trigonal Fr2 H6 Mn1 Na1 (P-3m1) was studied in r2SCAN meta-GGA, where its electric field gradient Vzz at Mn equals -11.6 ×10²¹ V/m², its asymmetry parameter η of the Mn EFG tensor equals 0.00, its unsigned quadrupole coupling constant (QCC) of Mn equals 92.9 MHz, its max. NQR freq. (Mn) equals 27.9 MHz, its electric field gradient Vzz at H equals 0.71 ×10²¹ V/m² and its asymmetry parameter η of the H EFG tensor equals 0.01.

Within r2SCAN meta-GGA, monoclinic As3 C3 Nb2 Ti4 (C2/c) is found to have an electric field gradient Vzz at Nb of 1.01 ×10²¹ V/m², an asymmetry parameter η of the Nb EFG tensor of 0.52, an unsigned quadrupole coupling constant (QCC) of Nb of 7.82 MHz and a max. NQR freq. (Nb) of 1.27 MHz.